We ran PW91 on the (010) surface plane of IrTiO4 in P21/c (4.6 Å thick) (remark: doubtful: it includes the strain energy of another functional's geometry) and found that its surface energy is 1.4 J/m².

We ran GGA-PBE on the (100) surface plane of AlGaN2 in Pmn21 (9.5 Å thick) and found that its surface energy is 1.9 J/m².

When the (010) surface plane of ZnCd2S2Se in Imm2 (12.1 Å thick) is calculated with PET-MAD-S 1.6 (machine-learned potential), the surface energy is 0.5 J/m².

When the (10-10) surface plane of platinum ditelluride (PtTe2) in P-3m1 (14.0 Å thick) is calculated with GGA-PBE (remark: doubtful: it includes the strain energy of another functional's geometry), the surface energy is 0.5 J/m².

We ran LDA on the (110) surface plane of NaCl-type lithium iodide (10.5 Å thick) (remark: doubtful: it includes the strain energy of another functional's geometry) and found that its surface energy is 0.3 J/m².

When the (100) surface plane of NiPd2IrGe2 in P4/nmm (3.7 Å thick) is calculated with r²SCAN (remark: doubtful: it includes the strain energy of another functional's geometry), the surface energy is 1.5 J/m².

We ran SevenNet-l3i5 (machine-learned potential) on the (001) surface plane of rock-salt neodymium(II) oxide (5.0 Å thick) and found that its surface energy is 0.6 J/m².

When the (100) surface of alpha-CuV2O6 in P-1 (10.0 Å film) is calculated with LDA, the surface energy is 0.7 J/m².

We ran CHGNet 0.3.0 (machine-learned potential) on the (111) surface plane of L12 NiFe3 in Pm-3m (4.1 Å thick) and found that its surface energy is 1.2 J/m².

When the (110) surface of MgTe in F-43m (20.7 Å film) is calculated with LDA (remark: doubtful: it includes the strain energy of another functional's geometry), the surface energy is 0.4 J/m².

We ran LDA on the (110) surface plane of NiPtMnFe3 in P4mm (7.2 Å thick) (remark: doubtful: it includes the strain energy of another functional's geometry) and found that its surface energy is 3.4 J/m².

When the (110) surface plane of ZrGeTe4 in Cmc21 (11.5 Å thick) is calculated with LDA (remark: doubtful: it includes the strain energy of another functional's geometry), the surface energy is 0.7 J/m².